Compound  Case  Theory  Remark  Reaction energy from the separated reactants to the adsorbed products [eV]
bare W(110)  reaction [C2H3O2]* + MoO2Cl2 → Cl* + [C2H3O2]MoO2Cl* at a full inhibitor layer of acetic acid (bound by AcOH → C2H3O2* + ½ H2; 7.4 per nm²), less one molecule per cell,, 1.48 nm² cell  optB88-vdW//r2SCAN+rVV10  not checked against measurements  -0.22